Relaxed structures from a DFT study of these cases:
- P on Si's site with added H near the interface of HfSiO4 on Si(001)
- P on Si's site near the interface of HfSiO4 on Si(001)

They can include metastable forms and reference structures, such as a clean host or a free molecule. Learned potentials proposed many of the starting structures, and made any amorphous part.

A periodic cell (H5Hf19O88PSi122, charge +1, net moment 1 μB), relaxed in r2SCAN:
235
Lattice="10.8885 0 0 0 10.8885 0 -1.2979 0.0441 32.6726" pbc="T T T"
O 1.223 3.921 0.049
O 9.256 1.413 0.132
O 3.614 6.803 0.078
Si 0.27 5.208 0.436
Si 4.846 5.756 0.421
Si 5.644 10.227 0.426
Si 8.117 2.487 0.619
Si 7.452 8.63 0.594
Si 10.362 0.333 0.676
Si 2.298 2.864 0.724
Si 2.565 7.912 0.709
Si 6.5 1.215 1.749
Si 9.351 4.161 1.716
Si 6.479 6.851 1.768
Si 3.865 9.508 1.841
Si 3.865 4.127 1.881
Si 9.206 9.546 1.859
Si 1.06 1.396 2.026
Si 1.125 6.705 2.045
Si 5.209 2.66 3.131
Si 7.91 5.467 3.069
Si 10.577 8.15 3.201
Si 2.485 10.865 3.209
Si 10.6 2.825 3.274
Si 5.153 8.121 3.257
Si 7.875 10.887 3.26
Si 2.528 5.401 3.365
Si 6.586 4.058 4.472
Si 9.215 6.791 4.544
Si 1.101 9.501 4.545
Si 3.826 1.359 4.555
Si 9.248 1.395 4.578
Si 6.526 9.498 4.596
Si 1.105 4.075 4.665
Si 3.854 6.795 4.67
Si 7.897 2.736 5.932
Si 5.243 5.393 5.927
Si 10.601 5.463 5.941
Si 5.164 10.872 5.931
Si 10.634 10.892 5.903
Si 2.466 2.681 5.969
Si 7.89 8.138 5.951
Si 2.455 8.171 5.954
Si 1.098 1.324 7.32
Si 6.539 1.34 7.261
Si 3.852 4.055 7.285
Si 9.264 4.08 7.303
Si 1.094 6.809 7.283
Si 6.556 6.766 7.323
Si 3.81 9.528 7.321
Si 9.281 9.517 7.267
Si 5.192 2.673 8.642
Si 2.474 5.444 8.621
Si -0.236 8.173 8.645
Si 7.896 10.864 8.626
Si -0.265 2.708 8.668
Si 7.918 5.419 8.695
Si 5.175 8.143 8.674
Si 2.453 10.87 8.71
Si 3.845 1.345 10.037
Si 9.232 1.33 9.997
Si 6.538 4.015 10.003
Si 1.136 4.085 9.986
Si 3.806 6.784 10.029
Si 9.309 6.813 9.99
Si 6.561 9.501 10.019
Si 1.102 9.494 10.064
Si 5.167 5.371 11.334
Si -0.22 5.452 11.348
Si 7.875 2.66 11.402
Si 2.508 2.76 11.373
Si 7.953 8.142 11.362
Si -0.313 10.862 11.368
Si 5.212 10.868 11.409
Si 2.462 8.126 11.456
Si 1.076 1.393 12.595
Si 9.295 4.064 12.63
Si 6.657 6.628 12.587
Si 6.494 1.342 12.831
Si 3.851 4.099 12.809
Si 1.072 6.783 12.81
Si 9.233 9.519 12.785
Si 3.776 9.599 12.77
H 5.845 7.457 13.523
Si -0.222 2.737 13.943
Si 2.377 0.1 14.013
Si 7.929 5.319 14.02
Si 5.151 2.722 14.242
Si 2.491 5.48 14.186
Si -0.306 8.161 14.165
Si 7.824 10.829 14.189
P 4.609 8.78 14.7
Si 9.291 1.42 15.281
Si 1.066 4.051 15.412
Si 9.083 6.816 15.402
Si 1.149 9.568 15.394
Si 3.648 1.39 15.513
Si 6.619 4.054 15.544
Si 3.794 6.882 15.635
Si 6.48 9.555 15.758
Si -0.158 0.174 16.598
Si -0.494 5.318 16.593
Si 5.634 5.864 16.662
Si 8.364 2.955 16.799
Si 1.987 2.45 16.908
Si 7.314 7.533 16.873
Si 2.736 8.592 16.862
Si 4.862 10.837 16.903
O 9.382 4.187 17.219
O 0.878 1.265 17.309
O 3.832 9.69 17.642
H 9.966 10.328 17.634
O 0.306 6.214 17.671
H 5.238 5.513 18.049
O 8.208 2.038 18.099
O 5.287 0.92 18.155
O 1.994 8.319 18.307
O 2.32 2.982 18.39
O 7.615 7.55 18.475
Hf 0.547 7.212 19.325
O 3.102 0.694 19.685
Si 4.732 1.055 19.665
O 9.875 8.606 19.779
O -0.326 0.48 19.855
Hf 3.144 9.46 19.921
Hf 8.819 1.745 19.982
O 9.776 5.918 20
Hf 1.49 2.148 20.06
O 4.118 7.777 20.07
O -0.15 3.299 20.16
O 7.487 0.413 20.311
O 5.053 2.497 20.285
O 4.315 5.092 20.254
O 1.922 6.283 20.3
O 8.286 3.666 20.433
Hf 8.207 7.32 20.374
O 1.228 9.221 20.417
Si -0.265 9.872 20.539
O 5.17 10.582 20.494
Si 9.67 4.424 20.722
Si 3.489 6.416 20.726
Si 4.215 3.683 21.045
O 2.667 3.25 21.134
O 7.56 9.014 21.269
Si 6.591 10.394 21.455
O 7.023 6.252 21.656
O 1.361 0.992 21.926
O 9.306 1.703 22.119
O 3.147 9.801 22.083
O -0.681 9.952 22.094
O 9.91 4.764 22.296
O 3.583 6.622 22.305
O 9.269 7.395 22.337
O 4.873 3.943 22.531
O 5.712 9.278 22.618
Si 2.648 0.333 22.749
O 6.893 0.6 22.663
O 3.815 1.397 22.929
Si 7.995 1.699 23.138
Si 9.636 6.073 23.222
Hf 7.32 8.037 23.204
Hf -0.207 0.427 23.347
Hf 6.532 5.075 23.349
Hf 4.104 8.225 23.335
O 7.303 3.138 23.384
O 5.71 6.992 23.902
O 2.061 8.019 24.035
O 1.833 0.046 24.134
O 8.228 5.951 24.062
Hf 4.574 2.707 24.217
O 0.027 6.213 24.172
O 8.883 1.025 24.366
O 7.816 9.17 24.668
Si 1.324 6.836 24.887
O 5.665 1.313 25.024
O -0.253 10.042 24.971
O 5.614 4.413 25.183
O 2.421 5.678 25.213
O 3.959 9.233 25.174
O 3.006 3.13 25.338
Hf 1.73 9.444 25.741
Hf 8.842 10.341 25.811
Si 2.514 4.405 26.211
O 0.945 7.69 26.211
Si 5.896 1.109 26.589
Si 4.526 9.275 26.695
O 7.435 0.703 26.931
O 1.055 4.284 26.935
O -1.062 1.184 26.958
O 5.648 8.166 27.065
O 5.061 10.733 27.094
Hf 5.704 4.436 27.222
O 5.6 2.507 27.306
O 1.189 10.616 27.252
O 8.966 9.186 27.411
O 3.574 4.628 27.452
O 3.157 9.103 27.53
O 7.622 4.718 27.74
Si 0.198 0.781 27.83
O 1.132 2.019 28.393
O 5.186 6.148 28.65
Si 5.796 7.656 28.624
Hf 8.398 1.106 28.69
Hf 0.594 4.093 28.78
O 9.563 3.211 28.897
Si 8.463 8.899 28.911
Si 8.642 4.604 28.991
O 7.379 7.683 29.004
O 3.549 0.851 29.053
O -0.927 5.616 29.057
O -0.599 0.318 29.199
O 5.245 3.812 29.548
O 7.833 10.273 29.48
Si 2.318 1.697 29.567
O 1.616 5.715 29.64
O 4.902 8.573 29.589
Hf 3.341 9.782 29.649
Hf 3.674 5.047 29.689
O 7.164 2.08 29.796
O -1.089 8.513 29.819
O 2.407 3.308 29.893
O 1.613 8.762 29.918
O 7.718 4.56 30.336
Si 6.542 3.409 30.433
Hf 0.173 7.014 30.379
O 1.59 0.654 30.589
Hf 0.202 10.092 30.724
O 3.992 5.376 31.582
O 3.851 10.258 31.558
O -0.944 6.09 31.716
H 6.585 8.271 31.901
O 6.114 3.194 31.971
O -1.025 10.775 32.045
O 0.414 8.412 32.055
H 1.703 2.197 32.312

A periodic cell (H5Hf19O88PSi122, charge +2), relaxed in r2SCAN:
235
Lattice="10.8885 0 0 0 10.8885 0 -1.2979 0.0441 32.6726" pbc="T T T"
O 9.232 1.433 0.142
O 1.188 3.935 0.06
O 3.587 6.819 0.079
Si 0.243 5.229 0.436
Si 4.82 5.775 0.425
Si 5.618 10.247 0.439
Si 8.091 2.509 0.62
Si 7.422 8.65 0.608
Si 10.34 0.352 0.677
Si 2.267 2.882 0.731
Si 2.542 7.93 0.716
Si 6.467 1.242 1.748
Si 9.319 4.189 1.717
Si 6.441 6.878 1.784
Si 3.835 9.531 1.848
Si 3.833 4.149 1.884
Si 9.178 9.57 1.864
Si 1.029 1.416 2.036
Si 1.092 6.728 2.046
Si 5.176 2.685 3.13
Si 7.877 5.492 3.072
Si 10.543 8.172 3.201
Si 2.454 10.885 3.214
Si 7.84 0.026 3.256
Si 10.566 2.852 3.274
Si 5.113 8.15 3.272
Si 2.492 5.424 3.364
Si 6.548 4.086 4.474
Si 9.178 6.82 4.549
Si 1.064 9.523 4.546
Si 3.792 1.387 4.556
Si 9.203 1.426 4.574
Si 6.49 9.536 4.605
Si 1.067 4.105 4.67
Si 3.805 6.821 4.678
Si 5.131 0.028 5.937
Si 10.587 0.029 5.88
Si 7.864 2.773 5.931
Si 5.198 5.417 5.919
Si 10.56 5.492 5.943
Si 7.851 8.171 5.949
Si 2.429 2.708 5.962
Si 2.4 8.188 5.962
Si 1.034 1.358 7.293
Si 6.503 1.4 7.277
Si 3.805 4.087 7.286
Si 9.223 4.116 7.315
Si 1.031 6.835 7.31
Si 6.514 6.787 7.314
Si 3.769 9.556 7.303
Si 9.242 9.554 7.264
Si 7.88 0.038 8.608
Si 2.42 5.456 8.619
Si 5.121 8.157 8.644
Si 2.374 10.882 8.65
Si -0.3 2.743 8.663
Si 5.163 2.745 8.659
Si 7.872 5.456 8.698
Si -0.315 8.2 8.662
Si 3.736 1.399 9.951
Si 9.214 1.371 10.014
Si 1.091 4.105 10.011
Si 3.748 6.808 10.016
Si 9.227 6.841 10.038
Si 1.047 9.527 10.049
Si 6.571 9.503 9.956
Si 6.489 4.11 10.062
Si 4.968 10.695 11.144
Si 2.477 2.769 11.383
Si 7.888 2.76 11.39
Si -0.267 5.489 11.355
Si 5.106 5.483 11.401
Si 2.377 8.118 11.415
Si 7.873 8.197 11.423
Si -0.32 10.902 11.366
H 5.603 0.87 12.15
Si 1.093 1.376 12.633
Si 9.247 4.155 12.686
Si 3.763 9.495 12.742
Si 3.822 4.118 12.815
Si 1.033 6.789 12.824
Si 6.476 6.833 12.76
Si 9.239 9.557 12.778
Si 6.691 1.59 13.058
Si -0.233 2.767 13.941
Si 2.434 0.05 14.029
Si 7.83 5.429 14.087
P 5.156 8.242 14.131
Si 2.458 5.473 14.182
Si -0.337 8.174 14.165
Si 7.874 10.833 14.218
Si 5.134 2.83 14.322
Si 9.299 1.468 15.313
Si 1.051 4.053 15.441
Si 1.121 9.569 15.402
Si 3.659 1.406 15.518
Si 9.085 6.841 15.461
Si 3.845 6.902 15.524
Si 6.595 4.123 15.655
Si 6.494 9.493 15.67
Si -0.157 0.194 16.613
Si -0.498 5.317 16.613
Si 5.598 5.932 16.738
Si 8.351 2.975 16.842
Si 2.703 8.563 16.832
Si 4.872 10.814 16.825
Si 1.993 2.452 16.912
Si 7.323 7.555 16.916
O 0.884 1.272 17.331
O 9.364 4.208 17.26
O 3.842 9.65 17.456
H 9.952 10.333 17.626
O 0.329 6.202 17.674
O 5.375 0.795 18.113
O 8.21 2.021 18.112
H 5.124 5.626 18.109
O 2.059 8.204 18.27
O 2.362 2.972 18.385
O 7.614 7.59 18.511
Hf 0.586 7.176 19.342
O 3.159 0.642 19.608
Si 4.792 1 19.616
O -0.306 0.451 19.844
O 9.913 8.574 19.778
Hf 8.844 1.713 19.997
Hf 1.528 2.113 20.05
O 9.812 5.892 20.003
O 4.158 7.74 20.05
Hf 3.21 9.44 20.025
O 5.098 2.456 20.214
O -0.101 3.272 20.164
O 4.356 5.054 20.245
O 7.495 0.393 20.314
O 1.962 6.255 20.322
O 8.331 3.639 20.433
Hf 8.24 7.298 20.403
O 1.268 9.202 20.359
Si -0.231 9.845 20.529
O 5.196 10.544 20.498
Si 9.714 4.397 20.727
Si 3.537 6.381 20.728
Si 4.273 3.633 21.019
O 2.727 3.192 21.114
O 7.606 9 21.298
Si 6.622 10.367 21.476
O 7.05 6.233 21.662
O 1.402 0.953 21.903
O 9.335 1.661 22.11
O 3.169 9.773 22.095
O -0.619 9.913 22.088
O 9.95 4.739 22.299
O 3.649 6.601 22.302
O 9.306 7.367 22.341
O 4.932 3.886 22.505
O 5.735 9.246 22.624
O 6.918 0.583 22.674
Si 2.675 0.318 22.761
O 3.851 1.367 22.921
Si 8.032 1.676 23.143
Si 9.673 6.046 23.228
Hf 7.361 8.009 23.228
Hf -0.177 0.392 23.354
O 7.372 3.128 23.382
Hf 6.569 5.035 23.361
Hf 4.157 8.179 23.382
O 5.751 6.968 23.934
O 2.102 7.999 24.038
O 1.855 0.037 24.138
O 8.26 5.933 24.062
Hf 4.572 2.697 24.223
O 0.061 6.196 24.176
O 8.922 1.004 24.364
O 7.841 9.168 24.668
Si 1.358 6.821 24.891
O 5.676 1.317 25.024
O -0.23 10.017 24.97
O 5.625 4.389 25.168
O 2.455 5.663 25.21
O 3.984 9.232 25.186
O 3.004 3.112 25.34
Hf 1.755 9.43 25.76
Hf 8.869 10.329 25.827
Si 2.523 4.393 26.215
O 0.975 7.674 26.214
Si 5.913 1.11 26.589
Si 4.542 9.284 26.712
O 7.45 0.691 26.922
O 1.06 4.29 26.93
O -1.052 1.177 26.953
O 5.665 8.18 27.081
O 5.063 10.748 27.101
Hf 5.711 4.438 27.231
O 5.63 2.51 27.307
O 1.191 10.612 27.252
O 8.972 9.164 27.415
O 3.583 4.615 27.452
O 3.165 9.107 27.532
O 7.624 4.734 27.743
Si 0.207 0.783 27.832
O 1.137 2.023 28.39
O 5.179 6.157 28.649
Si 5.798 7.661 28.64
Hf 8.402 1.114 28.689
Hf 0.597 4.102 28.778
O 9.566 3.22 28.888
Si 8.464 8.899 28.918
Si 8.646 4.615 28.993
O 7.379 7.685 29.026
O 3.546 0.853 29.063
O -0.922 5.625 29.06
O -0.598 0.325 29.199
O 5.253 3.824 29.538
O 7.835 10.28 29.47
Si 2.316 1.704 29.573
O 1.619 5.725 29.637
O 4.898 8.579 29.6
Hf 3.672 5.055 29.695
Hf 3.338 9.787 29.664
O 7.169 2.085 29.799
O -1.089 8.523 29.828
O 2.407 3.316 29.896
O 1.607 8.773 29.927
O 7.724 4.564 30.337
Si 6.545 3.416 30.43
Hf 0.176 7.026 30.383
O 1.582 0.669 30.598
Hf 0.193 10.107 30.736
O 3.978 5.391 31.59
O 3.832 10.266 31.57
O -0.952 6.11 31.717
H 6.548 8.283 31.915
O 6.1 3.209 31.965
O -1.042 10.799 32.049
O 0.397 8.434 32.062
H 1.671 2.212 32.319

A periodic cell (H5Hf19O88PSi122, charge +2), relaxed in r2SCAN:
235
Lattice="10.8885 0 0 0 10.8885 0 -1.2979 0.0441 32.6726" pbc="T T T"
O 9.243 1.447 0.141
O 1.203 3.949 0.059
O 3.6 6.831 0.077
Si 0.253 5.239 0.438
Si 4.831 5.786 0.423
Si 5.63 10.26 0.436
Si 8.101 2.521 0.62
Si 7.438 8.667 0.605
Si 10.35 0.366 0.679
Si 2.282 2.896 0.73
Si 2.553 7.94 0.715
Si 9.33 4.2 1.716
Si 6.481 1.254 1.752
Si 6.457 6.892 1.776
Si 3.847 9.543 1.845
Si 3.846 4.163 1.886
Si 9.191 9.585 1.866
Si 1.043 1.43 2.033
Si 1.106 6.739 2.047
Si 5.19 2.7 3.131
Si 7.89 5.509 3.066
Si 2.47 0.013 3.211
Si 10.561 8.188 3.2
Si 7.858 0.042 3.26
Si 10.581 2.865 3.272
Si 5.131 8.165 3.266
Si 2.506 5.439 3.367
Si 6.562 4.107 4.47
Si 9.192 6.835 4.542
Si 1.083 9.54 4.545
Si 3.806 1.402 4.558
Si 9.226 1.441 4.579
Si 6.504 9.552 4.603
Si 1.081 4.117 4.67
Si 3.826 6.837 4.675
Si 5.148 0.044 5.938
Si 10.618 0.05 5.89
Si 7.879 2.795 5.92
Si 5.212 5.433 5.922
Si 10.573 5.508 5.936
Si 7.867 8.185 5.942
Si 2.442 2.722 5.964
Si 2.429 8.213 5.955
Si 1.072 1.369 7.317
Si 6.514 1.433 7.268
Si 3.817 4.1 7.289
Si 9.238 4.13 7.309
Si 1.06 6.85 7.287
Si 6.527 6.812 7.311
Si 3.789 9.576 7.313
Si 9.257 9.571 7.252
Si 7.899 0.068 8.584
Si 2.428 5.471 8.616
Si -0.267 8.232 8.633
Si 2.435 0.027 8.69
Si -0.288 2.757 8.657
Si 5.163 2.756 8.667
Si 7.873 5.468 8.686
Si 5.148 8.181 8.651
Si 6.518 9.613 9.945
Si 3.816 1.39 10.03
Si 9.216 1.398 10.005
Si 1.095 4.117 10.007
Si 3.747 6.84 10.006
Si 9.294 6.824 9.982
Si 1.079 9.548 10.047
Si 6.516 4.103 10.057
Si 8.118 8.441 11.174
Si -0.285 0.056 11.345
Si 5.191 0.03 11.39
Si 7.838 2.704 11.409
Si 2.48 2.777 11.367
Si 5.055 5.439 11.36
Si -0.265 5.48 11.372
Si 2.403 8.15 11.426
H 7.165 7.678 12.25
Si 1.111 1.397 12.641
Si 9.215 4.12 12.661
Si 3.81 9.544 12.713
Si 6.471 1.371 12.837
Si 3.794 4.099 12.835
Si 1.046 6.799 12.817
Si 9.294 9.629 12.803
Si 6.241 6.616 12.976
Si -0.255 2.758 13.939
Si 2.431 0.032 14.026
Si 7.834 5.349 14.136
Si 5.132 2.74 14.247
Si 2.435 5.466 14.193
Si -0.339 8.164 14.155
P 5.082 8.233 14.191
Si 7.82 10.864 14.176
Si 9.277 1.442 15.299
Si 1.03 4.036 15.443
Si 9.068 6.834 15.449
Si 1.113 9.556 15.397
Si 3.645 1.393 15.514
Si 6.557 4.028 15.646
Si 3.799 6.863 15.579
Si 6.5 9.476 15.667
Si -0.173 0.179 16.603
Si -0.516 5.307 16.609
Si 5.589 5.87 16.73
Si 8.344 2.945 16.836
Si 2.679 8.554 16.848
Si 4.863 10.798 16.819
Si 1.981 2.433 16.909
Si 7.302 7.523 16.911
O 9.327 4.208 17.244
O 0.866 1.258 17.322
O 3.834 9.631 17.449
H 9.945 10.314 17.621
O 0.302 6.202 17.67
O 5.362 0.776 18.111
O 8.222 1.999 18.114
H 5.139 5.568 18.11
O 2.022 8.226 18.286
O 2.345 2.953 18.384
O 7.598 7.556 18.505
Hf 0.564 7.163 19.347
O 3.144 0.623 19.607
Si 4.778 0.983 19.614
O 9.894 8.563 19.781
O -0.312 0.433 19.851
Hf 8.837 1.697 20.002
Hf 1.514 2.098 20.05
O 9.796 5.878 20.005
O 4.14 7.73 20.037
Hf 3.185 9.427 20.036
O 5.081 2.441 20.211
O -0.114 3.259 20.166
O 4.344 5.042 20.244
O 7.485 0.379 20.317
O 1.951 6.237 20.31
O 8.318 3.623 20.436
Hf 8.222 7.284 20.401
O 1.249 9.174 20.395
Si -0.247 9.829 20.541
O 5.183 10.532 20.501
Si 9.701 4.382 20.729
Si 3.524 6.37 20.72
Si 4.26 3.619 21.017
O 2.714 3.178 21.113
O 7.588 8.985 21.295
Si 6.609 10.356 21.477
O 7.036 6.219 21.662
O 1.391 0.94 21.908
O 9.325 1.652 22.116
O 3.16 9.764 22.103
O -0.646 9.905 22.097
O 9.94 4.727 22.301
O 3.633 6.599 22.294
O 9.293 7.355 22.338
O 4.92 3.875 22.503
O 5.724 9.236 22.629
O 6.908 0.57 22.676
Si 2.664 0.309 22.768
O 3.84 1.359 22.926
Si 8.02 1.664 23.146
Si 9.663 6.036 23.228
Hf 7.35 7.998 23.228
Hf -0.189 0.383 23.359
O 7.359 3.116 23.384
Hf 6.559 5.024 23.36
Hf 4.146 8.169 23.385
O 5.74 6.956 23.933
O 2.092 7.993 24.041
O 8.25 5.922 24.062
O 1.844 10.918 24.145
Hf 4.564 2.689 24.225
O 0.051 6.19 24.175
O 8.91 0.994 24.368
O 7.834 9.154 24.67
Si 1.347 6.814 24.892
O 5.67 1.309 25.027
O -0.24 10.009 24.976
O 5.617 4.381 25.169
O 2.447 5.658 25.207
O 3.975 9.224 25.189
O 2.999 3.107 25.343
Hf 1.748 9.422 25.765
Hf 8.858 10.319 25.83
Si 2.519 4.389 26.216
O 0.966 7.665 26.217
Si 5.908 1.105 26.592
Si 4.535 9.28 26.714
O 7.443 0.684 26.926
O 1.057 4.288 26.932
O -1.059 1.173 26.953
O 5.662 8.178 27.083
O 5.055 10.744 27.103
Hf 5.707 4.434 27.232
O 5.628 2.506 27.309
O 1.187 10.61 27.254
O 8.968 9.158 27.419
O 3.58 4.614 27.451
O 3.159 9.102 27.536
O 7.621 4.734 27.741
Si 0.202 0.782 27.832
O 1.133 2.023 28.39
O 5.176 6.155 28.649
Si 5.795 7.66 28.642
Hf 8.398 1.113 28.69
Hf 0.594 4.102 28.78
O 9.563 3.221 28.887
Si 8.461 8.897 28.923
Si 8.644 4.616 28.991
O 7.376 7.683 29.03
O 3.542 0.854 29.059
O -0.923 5.626 29.061
O -0.601 0.326 29.2
O 5.251 3.823 29.538
O 7.832 10.279 29.472
Si 2.314 1.705 29.572
O 1.618 5.726 29.638
O 4.896 8.578 29.602
Hf 3.67 5.055 29.695
Hf 3.339 9.789 29.666
O 7.168 2.086 29.801
O -1.091 8.525 29.831
O 2.405 3.316 29.894
O 1.607 8.775 29.928
O 7.722 4.567 30.335
Si 6.545 3.419 30.43
Hf 0.177 7.03 30.383
O 1.582 0.671 30.6
Hf 0.193 10.11 30.736
O 3.982 5.395 31.588
O 3.841 10.277 31.568
O -0.951 6.118 31.718
H 6.569 8.304 31.912
O 6.103 3.216 31.966
O -1.038 10.806 32.049
O 0.402 8.439 32.063
H 1.688 2.227 32.318

A periodic cell (H5Hf19O88PSi122), relaxed in r2SCAN:
235
Lattice="10.8885 0 0 0 10.8885 0 -1.2979 0.0441 32.6726" pbc="T T T"
O 1.198 3.928 0.049
O 9.235 1.416 0.126
O 3.583 6.803 0.059
Si 0.245 5.215 0.442
Si 4.818 5.763 0.428
Si 5.623 10.236 0.435
Si 8.097 2.489 0.621
Si 7.425 8.636 0.609
Si 10.342 0.336 0.672
Si 2.272 2.874 0.732
Si 2.544 7.916 0.713
Si 9.32 4.171 1.715
Si 6.474 1.227 1.754
Si 6.444 6.859 1.779
Si 3.834 9.519 1.837
Si 3.837 4.138 1.889
Si 9.183 9.556 1.864
Si 1.033 1.4 2.026
Si 1.097 6.716 2.047
Si 5.182 2.672 3.137
Si 7.879 5.474 3.073
Si 10.549 8.16 3.207
Si 2.457 10.872 3.213
Si 7.847 0.009 3.264
Si 10.57 2.832 3.27
Si 5.109 8.13 3.259
Si 2.496 5.414 3.37
Si 6.554 4.072 4.484
Si 9.18 6.802 4.548
Si 3.796 1.369 4.56
Si 9.216 1.411 4.584
Si 1.071 9.511 4.554
Si 6.482 9.509 4.591
Si 1.069 4.086 4.664
Si 3.812 6.811 4.685
Si 10.603 0.019 5.901
Si 7.869 2.753 5.938
Si 5.206 5.409 5.93
Si 10.565 5.47 5.939
Si 7.839 8.149 5.938
Si 5.132 10.884 5.932
Si 2.429 2.694 5.961
Si 2.411 8.181 5.973
Si 9.22 9.537 7.243
Si 1.065 1.344 7.323
Si 6.509 1.357 7.265
Si 3.808 4.07 7.283
Si 9.233 4.1 7.319
Si 1.037 6.817 7.302
Si 6.519 6.78 7.334
Si 3.776 9.544 7.329
Si 5.153 2.688 8.625
Si 2.434 5.452 8.621
Si -0.343 8.18 8.62
Si 7.879 10.893 8.624
Si -0.292 2.727 8.675
Si 7.875 5.43 8.706
Si 5.141 8.16 8.674
Si 2.41 10.883 8.703
Si 3.814 1.366 10.027
Si 9.211 1.358 10.021
Si 6.497 4.014 10.007
Si 1.1 4.101 10.011
Si 3.76 6.8 10.025
Si 9.231 6.834 10.034
Si 0.992 9.508 9.999
Si 6.537 9.536 10.011
Si 5.14 5.397 11.328
Si 5.199 0.016 11.386
Si 7.84 2.68 11.408
Si 2.498 2.768 11.374
Si -0.26 5.485 11.357
Si 2.352 8.16 11.354
Si 7.883 8.199 11.416
Si -0.327 10.88 11.369
Si 1.119 1.359 12.621
Si 9.236 4.117 12.647
Si 3.754 9.532 12.619
Si 6.492 6.746 12.653
Si 3.828 4.12 12.817
Si 1.069 6.799 12.812
Si 9.227 9.56 12.818
Si 6.491 1.344 12.864
P 4.609 7.653 13.489
Si -0.214 2.764 13.902
Si 2.474 0.035 14.014
Si 7.855 5.415 14.045
Si 5.159 2.762 14.233
Si 2.453 5.459 14.211
Si -0.304 8.174 14.157
Si 7.888 10.902 14.244
H 5.718 9.037 15.023
Si 9.348 1.495 15.287
Si 1.048 4.022 15.416
Si 9.099 6.838 15.424
Si 1.16 9.579 15.402
Si 3.698 1.39 15.507
Si 3.862 6.901 15.477
Si 6.603 4.098 15.582
Si 6.711 9.688 15.945
Si -0.12 0.215 16.602
Si -0.497 5.306 16.578
Si 5.654 5.969 16.651
Si 8.365 2.991 16.799
Si 2.797 8.602 16.803
Si 2.024 2.444 16.891
Si 7.381 7.594 16.921
Si 4.961 10.895 16.902
O 9.353 4.232 17.269
O 0.926 1.263 17.382
O 3.892 9.713 17.549
H 9.976 10.352 17.607
O 0.329 6.2 17.654
H 5.156 5.663 18.017
O 8.213 2.05 18.094
O 5.32 0.973 18.173
O 2.149 8.193 18.25
O 2.383 2.992 18.373
O 7.672 7.487 18.529
Hf 0.608 7.196 19.283
O 3.149 0.682 19.683
Si 4.771 1.058 19.678
O -0.313 0.476 19.835
O 9.93 8.577 19.771
Hf 3.227 9.443 19.886
Hf 8.841 1.744 19.957
Hf 1.522 2.128 19.997
O 9.849 5.906 20.024
O 4.18 7.762 20.115
O -0.114 3.279 20.155
O 7.521 0.397 20.303
O 5.098 2.483 20.331
O 4.348 5.076 20.272
O 1.96 6.284 20.307
O 1.289 9.253 20.281
O 8.329 3.663 20.442
Hf 8.271 7.291 20.397
Si -0.215 9.865 20.493
O 5.21 10.56 20.477
Si 9.721 4.409 20.73
Si 3.524 6.4 20.742
O 2.687 3.222 21.11
Si 4.23 3.666 21.057
O 7.61 8.998 21.282
Si 6.633 10.373 21.445
O 7.06 6.232 21.68
O 1.385 0.979 21.899
O 9.334 1.673 22.106
O 3.165 9.781 22.052
O -0.592 9.912 22.061
O 9.946 4.742 22.31
O 3.601 6.593 22.325
O 9.302 7.376 22.376
O 4.876 3.931 22.551
O 5.739 9.257 22.605
Si 2.667 0.317 22.718
O 6.918 0.58 22.657
O 3.835 1.377 22.923
Si 8.022 1.682 23.124
Si 9.661 6.044 23.244
Hf 7.342 8.017 23.208
Hf -0.179 0.406 23.315
Hf 4.128 8.211 23.326
O 7.333 3.121 23.369
Hf 6.556 5.053 23.355
O 5.73 6.98 23.907
O 2.079 8.004 24.03
O 8.252 5.914 24.083
O 1.855 10.914 24.106
Hf 4.569 2.693 24.222
O 0.051 6.181 24.198
O 8.909 1.01 24.353
O 7.833 9.16 24.669
Si 1.347 6.826 24.892
O 5.674 1.303 25.02
O -0.232 10.03 24.953
O 5.626 4.388 25.188
O 2.448 5.674 25.225
O 3.978 9.225 25.164
O 3.001 3.117 25.342
Hf 1.748 9.441 25.726
Hf 8.867 10.336 25.799
Si 2.522 4.396 26.217
O 0.964 7.689 26.209
Si 5.911 1.097 26.584
Si 4.535 9.266 26.69
O 7.452 0.695 26.92
O 1.06 4.284 26.937
O -1.05 1.184 26.95
O 5.653 8.153 27.059
O 5.077 10.721 27.092
Hf 5.709 4.42 27.23
O 1.209 10.633 27.222
O 5.608 2.491 27.307
O 8.982 9.179 27.402
O 3.581 4.613 27.457
O 3.163 9.101 27.519
O 7.628 4.706 27.743
Si 0.213 0.78 27.82
O 1.137 2.019 28.395
Si 5.803 7.65 28.62
Hf 8.411 1.1 28.681
O 5.191 6.143 28.651
Hf 0.599 4.094 28.785
O 9.57 3.202 28.898
Si 8.476 8.893 28.901
Si 8.647 4.594 28.994
O 7.388 7.678 28.992
O 3.545 0.848 29.056
O -0.924 5.607 29.059
O -0.585 0.302 29.183
O 5.251 3.808 29.54
O 7.843 10.267 29.465
Si 2.317 1.696 29.576
O 1.619 5.716 29.64
O 4.911 8.571 29.581
Hf 3.677 5.046 29.698
Hf 3.35 9.779 29.657
O 7.169 2.073 29.781
O -1.082 8.507 29.813
O 2.41 3.308 29.898
O 1.62 8.77 29.921
O 7.722 4.547 30.337
Si 6.544 3.397 30.429
Hf 0.176 7.014 30.395
O 1.583 0.664 30.601
Hf 0.2 10.096 30.734
O 3.979 5.379 31.586
O 3.848 10.257 31.556
O -0.955 6.094 31.714
H 6.549 8.276 31.912
O 6.1 3.182 31.959
O -1.048 10.785 32.03
O 0.397 8.419 32.051
H 1.681 2.215 32.316
